TiGaF6 (space group R-3) | r²SCAN (remark: doubtful: the run may have ended in a false, metastable or unconverged electronic or spin state) | average DOS within approximately ±0.4 eV of the Fermi level: 0.354 states/eV per atom